DFT results

Within r2SCAN, tetragonal BaNi6P2 (space group P4/mmm, No. 123) is found to have an imaginary part of the dielectric constant due to interband transitions at 3 eV of 8.6 and an imaginary part of the dielectric constant due to interband transitions at 5 eV of 5.8.